First-principles data

(100) monoclinic TaWGe2Si2 surface (C2/m), film 4.1 angstroms in thickness; GGA-PBE; average distance from each atom to its closest neighbor 2.563 Å; distance between the top and bottom atomic planes of the slab 3.117 Å; closest atom–atom distance 2.527 Å
(001) monoclinic ScAlO3 surface (C2/m), film 12.8 angstroms in thickness; GGA-PBE; E_vac − E_CBM 2.2 eV
CaBi2O6 (Pmn21); GGA-PBEsol; calculated Eg 0.5 eV
Lu2IrAgBi2 (R3m), neutral Ir vacancy, 24-atom cell, from the pure elements; GGA-PBEsol; formation energy 1.4 eV
(100) orthorhombic NbMoSi4 surface (Cmmm), film 4.6 angstroms in thickness; GGA-PBE; calculated Eg 0.0 eV
(110) cubic ScCoTe surface (F-43m), film 6.3 angstroms in thickness; GGA-PBEsol; valence band maximum below the vacuum level 3.2 eV
InGa2Se3, Ge replacing In (site 2 of 2) in a sheet, with 25% germanium; DFT-LDA (remark: doubtful); work function φ 4.4 eV
(100) orthorhombic TiPtSi2 surface (Pmn2_1), film 6.1 angstroms in thickness; optB88-vdW; DOS within ~0.2 eV of EF 0.635 states/eV per atom